Computed values

Compound & Symmetry & Method & Result & observed \\
\hline
Ba$_8$Ta$_{16}$PoO$_{23}$(PO$_4$)$_{16}$ & C2, #5 & r2SCAN & ρ 5.58 g/cm³; energy relative to competing phases 41 meV per atom; cohesive energy (E$_{coh}$) 6.39 eV/atom & - \\
ScAlO$_3$ & Pna2$_1$, #33 & r2SCAN & ρ 3.72 g/cm³; energy relative to competing phases 45 meV per atom; cohesive energy (E$_{coh}$) 6.77 eV/atom & ScAlO3 (perovskite, Pnma): density = 4.28 g/cm³ \\
kesterite ZnAg2GeS4 & - & r2SCAN & ρ 4.66 g/cm³; energy relative to competing phases -19 meV per atom; cohesive energy (E$_{coh}$) 3.35 eV/atom & ZnAg2GeS4 (tetragonal): density = 4.6799 g/cm³ (calculated from X-ray cell) \\
Rb7LiHf22Te48 & P1 & r2SCAN+rVV10 & ρ 6.66 g/cm³; energy relative to competing phases 27 meV per atom; cohesive energy (E$_{coh}$) 4.53 eV/atom & - \\
LuBi(BO$_3$)$_2$ & R$\bar{3}$, #148 & r2SCAN & ρ 6.85 g/cm³; energy relative to competing phases 8 meV per atom; cohesive energy (E$_{coh}$) 6.21 eV/atom & - \\
SrLaY$_4$O$_8$ & Pmn2$_1$, #31 & r2SCAN & ρ 5.77 g/cm³; energy relative to competing phases 52 meV per atom; cohesive energy (E$_{coh}$) 6.80 eV/atom; D(E$_F$) 0.11 per eV per atom & - \\
PbHfGe$_4$O$_{12}$ & C2/m, #12 & r2SCAN+rVV10 & ρ 7.65 g/cm³; energy relative to competing phases 21 meV per atom; cohesive energy (E$_{coh}$) 5.42 eV/atom & - \\
CaF$_2$ & P$\bar{6}$2m, #189 & r2SCAN+rVV10 & ρ 3.61 g/cm³; energy relative to competing phases 33 meV per atom; cohesive energy (E$_{coh}$) 5.59 eV/atom & CaF2 (Fm-3m): density = 3.18 g/cm³ (natural), cohesive energy = 1548 kJ/mol (enthalpy of atomization) \\
Ta$_4$WMo$_2$As$_2$ & I4/mmm, #139 & r2SCAN+rVV10 & ρ 13.73 g/cm³; energy relative to competing phases 96 meV per atom; cohesive energy (E$_{coh}$) 6.91 eV/atom; D(E$_F$) 0.42 per eV per atom & - \\
Ni2ZrSn & P63/mmc & r2SCAN & ρ 8.58 g/cm³; energy relative to competing phases 44 meV per atom; cohesive energy (E$_{coh}$) 5.09 eV/atom; D(E$_F$) 0.76 per eV per atom & Ni2ZrSn (MnCu2Al type (Heusler), Fm-3m): density = 8.82 g/cm³ (X-ray density, X-ray powder diffraction) \\
Tl$_{15}$Sr$_{16}$AuBr$_{32}$Cl$_{16}$ & P1, #1 & r2SCAN+rVV10 & ρ 4.90 g/cm³; cohesive energy (E$_{coh}$) 3.65 eV/atom & - \\
TaMo2O6 & P42nm & r2SCAN+U & ρ 7.30 g/cm³; energy relative to competing phases 16 meV per atom & - \\
Dy$_2$Ru$_2$Sn & C2/c, #15 & r2SCAN & ρ 10.06 g/cm³; energy relative to competing phases 11 meV per atom; D(E$_F$) 0.28 per eV per atom & - \\
In$_2$Se$_3$ & R3m, #160 & r2SCAN+rVV10 & ρ 5.68 g/cm³; energy relative to competing phases -27 meV per atom; cohesive energy (E$_{coh}$) 3.36 eV/atom & In2Se3 (hexagonal): density = 5.8 g/cm³ (298 K); In2Se3 (phase not stated): cohesive energy = 3.05 eV per atom (heats of formation) \\
Ta$_2$FeCo$_5$B$_2$ & P4/mbm, #127 & r2SCAN & ρ 11.21 g/cm³; energy relative to competing phases 50 meV per atom; cohesive energy (E$_{coh}$) 6.02 eV/atom; D(E$_F$) 0.43 per eV per atom & - \\
NaYSn & P6$_3$/mmc, #194 & r2SCAN & ρ 4.75 g/cm³; energy relative to competing phases -4 meV per atom; cohesive energy (E$_{coh}$) 3.43 eV/atom; D(E$_F$) 0.08 per eV per atom & - \\
Si$_9$N$_{11}$ & P6/m, #175 & r2SCAN & ρ 2.77 g/cm³; energy relative to competing phases 122 meV per atom; cohesive energy (E$_{coh}$) 5.85 eV/atom & - \\
ScIn3S6 & R3 & PBEsol & ρ 4.46 g/cm³ & - \\
SrO & P63/mmc & r2SCAN & ρ 5.00 g/cm³; energy relative to competing phases 151 meV per atom; cohesive energy (E$_{coh}$) 5.14 eV/atom & SrO (Fm-3m): cohesive energy = 239.8 kcal/mol (atomization energy per formula unit); SrO (cubic, Fm-3m): density = 5.1 g/cm³ (298 K) \\
GeTe2 & P21/c & r2SCAN+D4 & ρ 5.26 g/cm³; energy relative to competing phases 18 meV per atom & - \\
VCrFeCo$_3$ & P3m1, #156 & r2SCAN & ρ 7.92 g/cm³; energy relative to competing phases 63 meV per atom; cohesive energy (E$_{coh}$) 4.56 eV/atom; D(E$_F$) 0.44 per eV per atom & - \\
Li$_3$Mg$_2$FeO$_6$ & C2/m, #12 & r2SCAN+U & ρ 3.50 g/cm³; energy relative to competing phases -3 meV per atom & - \\
NiFe$_2$AsTe$_2$ & Cmcm, #63 & r2SCAN & ρ 6.89 g/cm³; energy relative to competing phases 101 meV per atom; cohesive energy (E$_{coh}$) 3.65 eV/atom; D(E$_F$) 0.53 per eV per atom & - \\
Y(NH$_2$)$_3$ & R$\bar{3}$, #148 & r2SCAN & ρ 2.32 g/cm³; energy relative to competing phases -25 meV per atom; cohesive energy (E$_{coh}$) 3.94 eV/atom & - \\